First-principles data

Within SevenNet-0 (machine-learned potential), the potassium lanthanum lead fluoride KLaPbF$_{6}$ (space group P3) is found to have a frequency of the lowest Γ-point optical mode (negative values denote imaginary frequencies) of 28.00 cm-1. Within rVV10, CuAu-ordered CuAlSe2 (space group P-4m2) (-0.8% uniaxial strain along [110]) is found to have a frequency of the lowest Γ-point optical mode (negative values denote imaginary frequencies) of 11.36 cm-1. intermetallic MgPtPdSn (space group F$\bar{4}$3m) was studied in DFT-PBEsol, where its frequency of the lowest Γ-point optical mode (negative values denote imaginary frequencies) equals 86.08 cm-1, its e-ph coupling constant equals 0.744 and its mean free path of electrons at room temperature equals 6.876 nm. Within DFT-PBEsol, intermetallic La$_{5}$YAu$_{4}$In$_{2}$ (space group I4mm) (lattice fixed to that of La$_{5}$YAu$_{4}$Ag$_{2}$) is found to have a frequency of the lowest Γ-point optical mode (negative values denote imaginary frequencies) of 24.12 cm-1. the strontium aluminum oxide Sr$_{2}$AlO$_{4}$ (space group I4/mmm) was studied in DFT-PBEsol, where its frequency of the lowest Γ-point optical mode (negative values denote imaginary frequencies) equals 123.3 cm-1. intermetallic TaMo$_{7}$ (space group I4/mmm) was studied in EAM (force field), where its frequency of the lowest Γ-point optical mode (negative values denote imaginary frequencies) equals 131.9 cm-1. the beryllium zinc cadmium selenide Be$_{2}$ZnCdSe$_{4}$ (space group I$\bar{4}$) was studied in HISS, where its frequency of the lowest Γ-point optical mode (negative values denote imaginary frequencies) equals 78.08 cm-1. Within MACE-MPA-0 (machine-learned potential), intermetallic Ag$_{2}$Cu$_{2}$Sn (space group I4mm) is found to have a frequency of the lowest Γ-point optical mode (negative values denote imaginary frequencies) of 62.42 cm-1. NbTaSSe$_{3}$ (space group P3m1) was studied in rVV10, where its frequency of the lowest Γ-point optical mode (negative values denote imaginary frequencies) equals 16.72 cm-1. Mg$_{2}$AsP$_{7}$ (space group P1) ((001) in-plane biaxial strain of +2%) was studied in DFT-PBEsol, where its frequency of the lowest Γ-point optical mode (negative values denote imaginary frequencies) equals 103.3 cm-1. Within DFT-PBEsol, PbCd$_{2}$S$_{2}$Te (space group I$\bar{4}$m2) is found to have a frequency of the lowest Γ-point optical mode (negative values denote imaginary frequencies) of 11.95 cm-1. Within DFT-r2SCAN, BeZnGe2As4 (space group I-4) is found to have a frequency of the lowest Γ-point optical mode (negative values denote imaginary frequencies) of 90.49 cm-1. Within DFT-PBEsol, the indium aluminum nitride InAl$_{6}$N$_{7}$ (space group R3m) is found to have a frequency of the lowest Γ-point optical mode (negative values denote imaginary frequencies) of 65.93 cm-1, a mean electronic dielectric constant ε$_{∞}$ of 5.112 and a directionally averaged long-wavelength refractive index of 2.261. intermetallic ZrVW$_{2}$ (space group P4/mmm) (lattice fixed to that of NbVW$_{2}$) was studied in HSE12, where its frequency of the lowest Γ-point optical mode (negative values denote imaginary frequencies) equals 72.87 cm-1. Within DFT-r2SCAN, β-PbO2 (space group P42/mnm) is found to have a frequency of the lowest Γ-point optical mode (negative values denote imaginary frequencies) of 45.51 cm-1. Within DFT-HSE06, blue gold (In$_{2}$Au) (-0.75% [110] uniaxial strain) is found to have a frequency of the lowest Γ-point optical mode (negative values denote imaginary frequencies) of 111.7 cm-1. the lanthanum palladium gallium silicide LaPdGa$_{2}$Si (space group I4mm) was studied in DFT-PBEsol, where its frequency of the lowest Γ-point optical mode (negative values denote imaginary frequencies) equals 98.59 cm-1. Within DFT-PBEsol, the scandium indium aluminum nitride Sc$_{2}$InAlN$_{4}$ (space group R3m) is found to have a frequency of the lowest Γ-point optical mode (negative values denote imaginary frequencies) of 111.9 cm-1, a mean electronic dielectric constant ε$_{∞}$ of 9.007 and a directionally averaged long-wavelength refractive index of 3.001. Within PET-OMat-S+D3(BJ) (machine-learned potential), Sn$_{2}$ZrS$_{5}$Se (space group P3m1) ((0001) in-plane biaxial strain of -1.6%) is found to have a frequency of the lowest Γ-point optical mode (negative values denote imaginary frequencies) of 22.77 cm-1. TaVGa (space group Imma) was studied in HSE12s, where its frequency of the lowest Γ-point optical mode (negative values denote imaginary frequencies) equals 115.4 cm-1. TiRh4Zn2Al (space group P4/mmm) was studied in PET-OMat-S (machine-learned potential), where its frequency of the lowest Γ-point optical mode (negative values denote imaginary frequencies) equals 114.9 cm-1. Within DFT-r2SCAN, BaAuNaTeSe (space group P2) (-2.4% [010] uniaxial strain) is found to have a frequency of the lowest Γ-point optical mode (negative values denote imaginary frequencies) of 36.03 cm-1, a mean electronic dielectric constant ε$_{∞}$ of 5.404 and a directionally averaged long-wavelength refractive index of 2.325. intermetallic Pt$_{2}$Al$_{3}$ (space group P$\bar{3}$m1) was studied in DFT (LDA), where its frequency of the lowest Γ-point optical mode (negative values denote imaginary frequencies) equals 111.9 cm-1. Within PET-OMat-S (machine-learned potential), intermetallic LaIr$_{5}$Al$_{2}$ (space group I4/mmm) (lattice fixed to that of LaPt$_{5}$Al$_{2}$) is found to have a frequency of the lowest Γ-point optical mode (negative values denote imaginary frequencies) of 28.72 cm-1. Within DFT-PBEsol, intermetallic SrPt$_{2}$Cd$_{3}$ (space group P6/mmm) is found to have a frequency of the lowest Γ-point optical mode (negative values denote imaginary frequencies) of 54.66 cm-1. Within DFT-PBEsol, SrLaLiSSe2 (space group Cmcm) is found to have a frequency of the lowest Γ-point optical mode (negative values denote imaginary frequencies) of 49.58 cm-1, a mean electronic dielectric constant ε$_{∞}$ of 6.345 and a directionally averaged long-wavelength refractive index of 2.519. the cesium lead indium chloride CsPbInCl$_{6}$ (space group P312) (-2.4% [11$\bar{2}$0] uniaxial strain) was studied in MACE-MPA-0 (machine-learned potential), where its frequency of the lowest Γ-point optical mode (negative values denote imaginary frequencies) equals 26.28 cm-1. the scandium tin sulfide Sc$_{2}$SnS$_{4}$ (space group R$\bar{3}$m) was studied in rVV10, where its frequency of the lowest Γ-point optical mode (negative values denote imaginary frequencies) equals 11.91 cm-1. intermetallic TiNiAl (space group P6$_{3}$/mmc) was studied in DFT-r2SCAN, where its frequency of the lowest Γ-point optical mode (negative values denote imaginary frequencies) equals 73.93 cm-1. the rubidium indium oxide RbInO$_{2}$ (space group R$\bar{3}$m) was studied in r²SCAN+D4, where its frequency of the lowest Γ-point optical mode (negative values denote imaginary frequencies) equals 81.35 cm-1, its mean electronic dielectric constant ε$_{∞}$ equals 3.748, its directionally averaged long-wavelength refractive index equals 1.936 and its refractive index difference n$_{e}$ − n$_{o}$ equals -0.130. SiCl$_{4}$ (space group I$\bar{4}$2m) was studied in rev-vdW-DF2, where its frequency of the lowest Γ-point optical mode (negative values denote imaginary frequencies) equals 58.83 cm-1. Bi$_{3}$O$_{4}$I (space group P4/mmm) was studied in DFT-r2SCAN, where its frequency of the lowest Γ-point optical mode (negative values denote imaginary frequencies) equals 52.45 cm-1, its mean electronic dielectric constant ε$_{∞}$ equals 6.609, its directionally averaged long-wavelength refractive index equals 2.571 and its refractive index difference n$_{e}$ − n$_{o}$ equals -0.181.